Relaxed structures from a DFT study of Al(CH3)2 adsorbed on Al/Rh-terminated RhAl(110) precovered with 3.0 CH2CHCH2 per nm²

They can include metastable forms and reference structures, such as a clean host or a free molecule. Learned potentials proposed many of the starting structures, and made any amorphous part.

A slab (Al33C11H21Rh32), relaxed in rev-vdW-DF2 with the first 32 atoms held:
97
Lattice="10.3569 0 0 -3.4523 9.7646 0 0 0 25" pbc="T T F"
Rh 0.863 1.221 6
Al 3.452 1.221 6
Rh 6.042 1.221 6
Al 8.631 1.221 6
Al 0 3.662 6
Rh 2.589 3.662 6
Al 5.178 3.662 6
Rh 7.768 3.662 6
Rh -0.863 6.103 6
Al 1.726 6.103 6
Rh 4.315 6.103 6
Al 6.905 6.103 6
Al -1.726 8.544 6
Rh 0.863 8.544 6
Al 3.452 8.544 6
Rh 6.042 8.544 6
Al 0 0 8.114
Rh 2.589 0 8.114
Al 5.178 0 8.114
Rh 7.768 0 8.114
Rh -0.863 2.441 8.114
Al 1.726 2.441 8.114
Rh 4.315 2.441 8.114
Al 6.905 2.441 8.114
Al -1.726 4.882 8.114
Rh 0.863 4.882 8.114
Al 3.452 4.882 8.114
Rh 6.042 4.882 8.114
Rh -2.589 7.324 8.114
Al 0 7.324 8.114
Rh 2.589 7.324 8.114
Al 5.179 7.324 8.114
Rh 0.878 1.205 10.185
Rh 6.016 1.237 10.205
Al 8.634 1.223 10.236
Rh 2.585 3.658 10.206
Rh 7.75 3.67 10.188
Rh -0.868 6.1 10.204
Rh 4.302 6.111 10.203
Rh 0.875 8.538 10.206
Rh 6.069 8.526 10.2
Al 3.453 1.226 10.262
Al -0.006 3.655 10.254
Al 5.178 3.651 10.274
Al 1.727 6.106 10.269
Al 6.91 6.101 10.259
Al -1.733 8.538 10.275
Al 3.453 8.542 10.254
Rh 7.808 0.046 12.281
Rh 9.463 2.389 12.302
Al 1.632 2.459 12.324
Al -1.669 4.796 12.338
Al 3.507 4.849 12.289
Al -0.046 7.348 12.292
Al 5.145 7.398 12.305
Al 1.815 9.745 12.324
Rh 2.626 0.029 12.359
Rh 4.28 2.414 12.434
Al 6.89 2.464 12.396
Rh 0.89 4.923 12.374
Rh 6.068 4.917 12.357
Rh 2.587 7.304 12.445
Rh 7.755 7.277 12.429
Al -3.418 9.757 12.394
C 2.916 0.352 14.495
Al 8.624 1.211 14.497
C 4.026 1.293 14.524
C 1.135 5.313 14.505
C 6.191 5.355 14.488
C 2.35 6.121 14.504
C 6.735 6.705 14.508
C 3.845 2.696 14.586
C -2.233 6.964 14.583
C 2.382 7.532 14.639
H 3.288 5.585 14.706
H 5.019 0.902 14.782
H 2.833 3.048 14.815
H -1.602 6.101 14.821
H 6.051 7.528 14.754
H 1.987 0.768 14.902
H 6.869 4.612 14.922
H 5.196 5.287 14.942
H 0.273 5.858 14.908
H 1.457 8.028 14.949
H 4.638 3.301 15.023
H 1.236 4.343 15.001
H -1.896 7.901 15.023
H 3.291 8.003 15.017
H -0.303 9.151 14.957
H 6.473 2.62 15.295
H -3.159 9.411 15.355
C 7.319 2.076 15.735
C 9.853 0.278 15.765
H -0.017 1.038 16.405
H 6.901 1.305 16.409
H 7.862 2.792 16.381
H 5.795 9.412 16.443

A slab (Al33C11H21Rh32), relaxed in rev-vdW-DF2 with the first 32 atoms held:
97
Lattice="10.3569 0 0 -3.4523 9.7646 0 0 0 25" pbc="T T F"
Rh 0.863 1.221 6
Al 3.452 1.221 6
Rh 6.042 1.221 6
Al 8.631 1.221 6
Al 0 3.662 6
Rh 2.589 3.662 6
Al 5.178 3.662 6
Rh 7.768 3.662 6
Rh -0.863 6.103 6
Al 1.726 6.103 6
Rh 4.315 6.103 6
Al 6.905 6.103 6
Al -1.726 8.544 6
Rh 0.863 8.544 6
Al 3.452 8.544 6
Rh 6.042 8.544 6
Al 0 0 8.114
Rh 2.589 0 8.114
Al 5.178 0 8.114
Rh 7.768 0 8.114
Rh -0.863 2.441 8.114
Al 1.726 2.441 8.114
Rh 4.315 2.441 8.114
Al 6.905 2.441 8.114
Al -1.726 4.882 8.114
Rh 0.863 4.882 8.114
Al 3.452 4.882 8.114
Rh 6.042 4.882 8.114
Rh -2.589 7.324 8.114
Al 0 7.324 8.114
Rh 2.589 7.324 8.114
Al 5.179 7.324 8.114
Rh 0.844 1.236 10.213
Al 3.457 1.218 10.242
Rh 6.058 1.202 10.184
Rh 2.571 3.669 10.195
Rh 7.766 3.661 10.207
Rh -0.875 6.113 10.201
Rh 4.308 6.1 10.199
Rh 0.889 8.53 10.196
Rh 6.06 8.539 10.198
Al 8.637 1.227 10.26
Al 0.002 3.653 10.279
Al 5.176 3.655 10.251
Al 1.73 6.1 10.26
Al 6.908 6.105 10.267
Al -1.718 8.545 10.261
Al 3.452 8.538 10.268
Rh 2.646 0.041 12.303
Rh 7.819 0.02 12.349
Rh 4.296 2.388 12.3
Al 6.819 2.451 12.318
Al -1.663 4.846 12.296
Al 3.524 4.8 12.333
Al 5.151 7.35 12.273
Al -0.028 7.386 12.302
Al -3.352 9.74 12.327
Rh 9.459 2.403 12.436
Al 1.719 2.461 12.401
Rh 0.891 4.919 12.362
Rh 6.07 4.911 12.372
Rh 2.608 7.289 12.412
Rh 7.771 7.302 12.434
Al 1.768 9.747 12.401
C 8.127 0.316 14.481
Al 3.478 1.298 14.516
C 9.189 1.311 14.524
C 6.181 5.327 14.514
C 0.917 5.403 14.489
C 2.22 6.029 14.509
C 7.439 6.055 14.517
C 8.924 2.702 14.57
C 2.426 7.425 14.604
C 7.568 7.463 14.63
H 3.074 5.364 14.711
H 8.343 5.459 14.711
H -0.164 0.974 14.81
H 7.884 2.991 14.766
H 0.113 6.079 14.819
H 7.181 0.684 14.89
H 5.333 5.926 14.877
H 1.566 8.027 14.907
H 6.68 8.02 14.946
H 4.953 9.123 14.936
H -0.699 3.36 15.032
H 0.881 4.444 15.008
H 6.21 4.352 15.01
H 3.378 7.78 15
H -1.852 7.872 15.014
H 1.193 2.586 15.127
C 2.07 2.171 15.639
H 5.611 0.097 15.733
C 4.688 0.64 15.961
H 2.539 2.993 16.211
H 1.7 1.443 16.385
H 4.974 1.536 16.545
H 4.096 0.005 16.647

A slab (Al33C11H21Rh32), relaxed in rev-vdW-DF2 with the first 32 atoms held:
97
Lattice="10.3569 0 0 -3.4523 9.7646 0 0 0 25" pbc="T T F"
Rh 0.863 1.221 6
Al 3.452 1.221 6
Rh 6.042 1.221 6
Al 8.631 1.221 6
Al 0 3.662 6
Rh 2.589 3.662 6
Al 5.178 3.662 6
Rh 7.768 3.662 6
Rh -0.863 6.103 6
Al 1.726 6.103 6
Rh 4.315 6.103 6
Al 6.905 6.103 6
Al -1.726 8.544 6
Rh 0.863 8.544 6
Al 3.452 8.544 6
Rh 6.042 8.544 6
Al 0 0 8.114
Rh 2.589 0 8.114
Al 5.178 0 8.114
Rh 7.768 0 8.114
Rh -0.863 2.441 8.114
Al 1.726 2.441 8.114
Rh 4.315 2.441 8.114
Al 6.905 2.441 8.114
Al -1.726 4.882 8.114
Rh 0.863 4.882 8.114
Al 3.452 4.882 8.114
Rh 6.042 4.882 8.114
Rh -2.589 7.324 8.114
Al 0 7.324 8.114
Rh 2.589 7.324 8.114
Al 5.179 7.324 8.114
Rh 0.888 1.199 10.201
Rh 6.027 1.233 10.187
Al 8.629 1.216 10.236
Rh 2.576 3.671 10.202
Rh 7.743 3.678 10.205
Rh -0.854 6.092 10.205
Rh 4.318 6.106 10.206
Rh 0.863 8.548 10.205
Rh 6.061 8.534 10.185
Al 3.454 1.213 10.259
Al 0.001 3.66 10.255
Al 5.187 3.663 10.274
Al 1.723 6.1 10.268
Al 6.898 6.098 10.261
Al -1.725 8.55 10.274
Al 3.456 8.55 10.252
Rh 7.805 0.043 12.299
Al 1.643 2.446 12.306
Rh 9.462 2.385 12.284
Al -1.679 4.802 12.323
Al 3.5 4.838 12.289
Al -0.041 7.355 12.292
Al 5.129 7.403 12.324
Al 1.825 9.737 12.338
Rh 2.626 0.022 12.43
Rh 4.287 2.397 12.356
Al 6.877 2.443 12.396
Rh 0.879 4.89 12.446
Rh 6.052 4.918 12.434
Rh 2.559 7.284 12.373
Rh 7.747 7.271 12.358
Al -3.436 9.73 12.394
C 2.809 1.15 14.505
Al 8.63 1.212 14.497
C 3.895 2.122 14.484
C 1.92 5.502 14.504
C 7.013 5.504 14.52
C 2.285 6.915 14.504
C 7.533 6.864 14.491
C 0.597 5.011 14.64
C 5.631 5.21 14.588
C -0.413 9.521 14.583
H 2.733 4.791 14.704
H 1.803 1.513 14.755
H 7.712 4.697 14.779
H 4.963 6.048 14.821
H 0.613 9.219 14.821
H 4.823 1.736 14.92
H 3.62 3.079 14.942
H -0.174 5.725 14.949
H 1.49 7.55 14.911
H 6.831 7.6 14.9
H 0.445 3.999 15.016
H 5.322 4.258 15.017
H -1.837 6.963 14.956
H 3.237 7.137 14.997
H -1.182 8.885 15.019
H 6.576 2.756 15.314
H -3.036 9.571 15.349
C 7.372 2.135 15.744
C 9.913 0.348 15.761
H -0.049 1.12 16.448
H 6.882 1.371 16.376
H 7.956 2.776 16.43
H 5.899 9.398 16.391

A slab (Al33C11H21Rh32), relaxed in rev-vdW-DF2 with the first 32 atoms held:
97
Lattice="10.3569 0 0 -3.4523 9.7646 0 0 0 25" pbc="T T F"
Rh 0.863 1.221 6
Al 3.452 1.221 6
Rh 6.042 1.221 6
Al 8.631 1.221 6
Al 0 3.662 6
Rh 2.589 3.662 6
Al 5.178 3.662 6
Rh 7.768 3.662 6
Rh -0.863 6.103 6
Al 1.726 6.103 6
Rh 4.315 6.103 6
Al 6.905 6.103 6
Al -1.726 8.544 6
Rh 0.863 8.544 6
Al 3.452 8.544 6
Rh 6.042 8.544 6
Al 0 0 8.114
Rh 2.589 0 8.114
Al 5.178 0 8.114
Rh 7.768 0 8.114
Rh -0.863 2.441 8.114
Al 1.726 2.441 8.114
Rh 4.315 2.441 8.114
Al 6.905 2.441 8.114
Al -1.726 4.882 8.114
Rh 0.863 4.882 8.114
Al 3.452 4.882 8.114
Rh 6.042 4.882 8.114
Rh -2.589 7.324 8.114
Al 0 7.324 8.114
Rh 2.589 7.324 8.114
Al 5.179 7.324 8.114
Rh 0.882 1.215 10.198
Rh 6.068 1.206 10.196
Rh 7.785 3.643 10.184
Rh 2.571 3.677 10.213
Al 5.183 3.659 10.242
Rh -0.865 6.102 10.207
Rh 4.297 6.111 10.195
Rh 6.034 8.541 10.199
Rh 0.851 8.554 10.201
Al 3.46 1.222 10.261
Al 8.63 1.214 10.268
Al 0.006 3.668 10.26
Al 1.728 6.094 10.279
Al 6.902 6.096 10.251
Al -1.723 8.546 10.267
Al 3.456 8.541 10.26
Al 10.329 0.026 12.273
Al 5.15 0.063 12.303
Al 1.827 2.417 12.327
Rh -0.812 2.461 12.349
Rh 4.372 2.482 12.303
Rh 6.022 4.829 12.3
Al 8.545 4.891 12.318
Al 5.25 7.241 12.333
Al 0.063 7.287 12.296
Al 6.946 2.423 12.401
Rh 0.828 4.844 12.436
Al 3.445 4.902 12.401
Rh -2.561 7.352 12.372
Rh 2.617 7.36 12.361
Rh -0.86 9.743 12.433
Rh 4.334 9.73 12.412
C -0.503 2.757 14.481
Al 5.204 3.739 14.516
C 0.558 3.753 14.524
C -2.45 7.766 14.514
C 2.645 7.843 14.49
C -1.192 8.494 14.517
C 3.948 8.468 14.509
C 2.388 0.138 14.63
C 7.607 0.1 14.605
C 0.293 5.143 14.57
H 4.802 7.803 14.71
H -0.289 7.898 14.711
H 1.562 3.416 14.81
H -0.747 5.433 14.766
H 1.841 8.518 14.82
H 1.501 0.695 14.946
H 6.747 0.701 14.909
H -0.225 1.8 14.936
H 8.907 3.125 14.89
H 7.059 8.366 14.877
H 3.325 0.546 15.014
H 8.559 0.454 14.999
H 1.027 5.802 15.032
H 7.935 6.791 15.01
H 2.61 6.883 15.008
H 2.918 5.025 15.128
C 3.796 4.611 15.64
H 7.337 2.538 15.732
C 6.418 3.085 15.96
H 4.266 5.435 16.209
H 3.428 3.885 16.388
H 6.707 3.983 16.539
H 5.826 2.456 16.651
